Ag5BiSeS3 (space group P4/mbm) was studied in r2SCAN+rVV10, where its density equals 7.19 g/cc, its energy relative to the most stable decomposition products equals 74 meV per atom, its E_coh equals 3.16 eV atom⁻¹ and its total density of states (TDOS) at E_F equals 0.01 per eV per atom.

the magnesium gallium aluminum oxide MgGaAlO₄ (space group P4₁22) was studied in r2SCAN, where its density equals 4.44 g/cc and its E_coh equals 5.60 eV atom⁻¹.